We ran r2SCAN on monoclinic Lu₂YFr₃S₆ (space group C2/m) and found that its hole effective mass mh* harmonically averaged over directions is 0.592 mₑ, its VRH shear modulus G is 28.65 GPa, its E_Hill is 71.26 GPa, its ΔE_mix vs. R3̄m FrLuS₂ and R3̄m FrYS₂ is 0.831 meV atom⁻¹, its Poisson's ratio (Voigt–Reuss–Hill average) is 0.244 and its polycrystalline longitudinal sound velocity is 3.695 km s⁻¹.
We ran rev-vdW-DF2 on a neutral Zn vacancy defect (VZn) in orthorhombic ZnCu₃Ca₄ (space group Pmm2) (32-atom cell, chemical potentials of the pure elements) (remark: doubtful: it includes the strain energy of another functional's geometry) and found that its E_f is 0.9 eV.
We ran HSE06 on orthorhombic ordered Ba₀.₇₅Sr₀.₂₅ (001) (space group Cmcm) (thickness t = 10.3 Å) and found that its calculated band gap is 0.0 eV.
We ran SCAN+rVV10 on orthorhombic GaInSSe (space group Pmn2₁) (remark: doubtful: it includes the strain energy of another functional's geometry) and found that its E_form is -0.6 eV/atom.
When a neutral Ni vacancy defect (VNi) (8-fold site) in orthorhombic CuNi₃La (space group Imma) (30-atom cell, chemical potentials of the pure elements) is calculated with WC (remark: doubtful: it includes the strain energy of another functional's geometry), the E_f is 1.1 eV.
We ran HSE06 on substitutional Zr on the Ta site (ZrTa) in tetragonal Mo₂TaTi (space group P4/mmm) (1 in every 8 substituted) and found that its mean density of states in a window of roughly ±0.4 eV centred on EF is 1.067 states/eV per atom.
We ran r2SCAN on substitutional Cu on the Ir site (CuIr) in D019 Ir₃Mo (1 in every 18 substituted) and found that its substitution energy E_sub is 1.1 eV.
When ilmenite-type CuVO3 (space group R-3) is calculated with r2SCAN+D3(BJ), the calculated max. energy gap near EF is 0.708 eV and the calculated highest occupied to lowest unoccupied eigenvalue gap is 0.708 eV.
We ran r2SCAN on the (11-20) surface of Ag2AuIn (space group P3m1) (4.5 Å film) and found that its surface energy σ is 0.8 J/m2.
When substitutional S on the O site (S_O) (next to 2 Al and 1 V) in orthorhombic AlVO₄ (aluminum vanadate) (space group Pnc2) (1 in every 16 substituted) is calculated with HSE06, the calculated max. energy gap near EF is 2.585 eV and the calculated highest occupied to lowest unoccupied eigenvalue gap is 2.585 eV.
When substitutional Hg on the Al site (HgAl) in AlZr₃C₂ MAX phase (1 in every 6 substituted) is calculated with r2SCAN+D3(BJ)+SOC, the substitution energy E_sub is 0.1 eV.
When substitutional Bi on the Sb site (BiSb) in trigonal HgSbP (space group P3m1) (1 in every 9 substituted) is calculated with PET-OMAD-S (machine-learned potential), the substitution energy E_sub is 0.1 eV.
When Sc3Cu2Al (space group P4/mmm) is calculated with PBEsol, the bulk modulus K is 92 GPa.
We ran HSE06 on monoclinic Ga₈NiCo₃Ba₄ (space group Cm) and found that its calculated band gap is 0.0 eV.
When an atomically thin sheet of monoclinic Nb₂HfTe₆ (space group C2/m) (N = 2 layers) is calculated with r2SCAN+D3(BJ), the mean density of states in a window of roughly ±0.2 eV centred on EF is 0.605 states/eV per atom.
When monoclinic Zn₂Ca₃Sr₄ (010) (space group C2/m) (thickness t = 6.3 Å) is calculated with PBEsol, the mean density of states in a window of roughly ±0.2 eV centred on EF is 1.154 states/eV per atom.
We ran HSE06 on rhombohedral Ga₂Mg₃O₆ (space group R3m) and found that its calculated max. energy gap near EF is 4.217 eV and its calculated highest occupied to lowest unoccupied eigenvalue gap is 4.217 eV.
When substitutional Sb on the Pt site (SbPt) in 1T-platinum diselenide (1 in every 9 substituted) is calculated with rVV10, the substitution energy E_sub is 0.8 eV.
We ran r2SCAN on hexagonal Rh₃W (space group P6₃/mmc) and found that its cell parameter a is 5.464 Å and its cell length c is 4.344 Å. Experiment gives it a = 5.453, c = 4.35 Å (ε', D019 Ni3Sn-type).
When a neutral Pd vacancy defect (VPd) (next to 6 Ga and 3 U) in trigonal GaPdU (space group P31m) (27-atom cell, chemical potentials of the pure elements) is calculated with PBEsol, the E_f is 2.2 eV.
When orthorhombic CsIO₃ (cesium iodate) (space group Pmn2₁) is calculated with HSE06, the cell parameter a is 6.705 Å, the unit-cell parameter b is 4.718 Å and the cell length c is 6.725 Å.
We ran HSE06 on a neutral Au-on-In antisite (AuIn) (next to 3 Ag, 5 Au and 2 In) in monoclinic In₃Ag₂Au₃ (space group C2/m) (24-atom simulation cell) and found that its mean density of states in a window of roughly ±0.4 eV centred on EF is 0.276 states/eV per atom.
We ran SCAN+rVV10 on tetragonal MoW₂Ta₃ (110) (space group P4/mmm) (thickness t = 4.5 Å) and found that its work function Φ is 4.7 eV.
We ran r2SCAN+D3(BJ) on an atomically thin sheet of monoclinic ordered WS₁.₅Te₀.₅ (space group C2/m) (1L nanosheet) and found that its E_form is -0.7 eV/atom.
When monoclinic GaNa₅Ge₂ (space group P2₁/m) is calculated with HSE06 (remark: doubtful: it includes the strain energy of another functional's geometry), the E_form is -0.1 eV/atom.
We ran r2SCAN on the (11-20) surface of HfNbInC (space group P-3m1) (6.4 Å film) and found that its surface energy σ is 2.3 J/m2.
We ran LDA on Ru3Ni2Al5 (space group P2/m) (remark: doubtful: it includes the strain energy of another functional's geometry) and found that its E_form is -0.7 eV/atom.
We ran SevenNet-0 (machine-learned potential) on Ba2Y2Ge2O (space group I4/mmm) and found that its cell volume per atom is 28 Å³ per atom.
We ran optPBE-vdW on a neutral O vacancy defect (Va_O) (next to 1 Nb and 1 W) in tetragonal W₂NbVO₁₀ (space group P4mm) (28-atom simulation cell) and found that its calculated max. energy gap near EF is 1.740 eV and its calculated highest occupied to lowest unoccupied eigenvalue gap is 0.000 eV.
When Zr3Ni4Bi2Sb2 (space group I-42m) is calculated with r2SCAN0, the calculated band gap is 1.4 eV.
We ran MS1 on a neutral Zr vacancy (site 2 of 2) in MgZrTiO5 (space group Cm) (48-atom cell, from the pure elements) (remark: doubtful: it includes the strain energy of another functional's geometry) and found that its E_f is 15.6 eV.
When hexagonal SnY₂C (112̄0) (space group P6₃/mmc) (thickness t = 7.2 Å) is calculated with HSE06 (remark: doubtful), the mean density of states in a window of roughly ±0.2 eV centred on EF is 0.407 states/eV per atom.